Computed values

crystal  system  theory  result
the first transition state in the aqueous cleavage of the Si-Ge bond of SiH(OH)2-GeH3 (a cluster model of SiGe) by F⁻ with NH4⁺  3 further explicit waters, etchant at 1 mol/L, its parts already together, associative path; at this point: Si-F forms  B3LYP-D4/C-PCM  Si–Ge distance to the leaving group 2.391 Å; magnitude of the imaginary wavenumber 78 cm^-1; Si···F distance for the bond being formed 2.230 Å; attack angle relative to the bond to the leaving group 81 °
third transition state in the aqueous oxidation of the Si-Ge bond of Si(OH)3-GeH3 (a cluster model of SiGe) by H2O2 with F⁻  3 further explicit waters, etchant at 1 mol/L, its parts already together, multistep oxidation; at this point: Ge-O forms, O-O breaks and H transfer  B3LYP-D4/C-PCM  Si–Ge distance to the leaving group 4.391 Å; magnitude of the imaginary wavenumber 498 cm^-1
INT1 for aqueous OH⁻/N(CH3)4⁺-mediated Si–Ge cleavage in Si(OH)3–GeH3 (SiGe cluster model)  3 further explicit waters, etchant at 1 mol/L, its parts already together, associative path; at this point: adduct  B3LYP-D4/C-PCM  Si–Ge distance to the leaving group 2.586 Å